DFT results

[r²SCAN] interstitial F at the coincidence interface of C54 TiSi2(001) with Ta-terminated WC-type TaN(0001), one solute atom per 1.38 nm², matched at 7:19 surface cells, rotated by 4.2°, TaN strained by -1.2% and -1.8%, with a the shortest axis and c the longest (remark: not checked against measurements; an idealized interface, with no sites tried inside the TaN; the host has moments that may be an artifact; the conductor would break within itself first): ΔEFS of an interstitial solute, bulk TiSi2 site to TaN fracture surface (negative if bound) = -4.94 eV